{"formula": "orthorhombic Cu3AgTiTe4", "sg": "I222", "case": "(001)-plane biaxial strain: -2.4%", "xc": "GLLB-SC", "computed band gap [eV]": 1.31}
{"formula": "TaVIr2", "sg": "P4/mmm", "case": "P4/mmm order with 100% unlike pairs", "xc": "r²SCAN", "lattice constant a [Å]": 2.810, "lattice constant c [Å]": 7.521, "density [g/cm³]": 17.24, "mean distance to the nearest neighbour [Å]": 2.735}